DFT-HSE06 run on In5AlP5As (space group P3m1) (remark: doubtful: it includes the strain energy of another functional's geometry) finished: ΔH_f = -0.38 eV/atom
DFT-HSE06 run on magnesium manganese mercury selenide (Mg3Mn2HgSe6) (space group P3m1) (remark: not the ground state) finished: ΔH_f = -1.10 eV/atom
DFT-r2SCAN run on scandium gallium aluminum phosphide (Sc2GaAl3P6) (space group P31m) finished: ΔH_f = -0.79 eV/atom
DFT-r2SCAN run on Sn4AuAgMg2Ba4 (space group Imm2) finished: ΔH_f = -0.64 eV/atom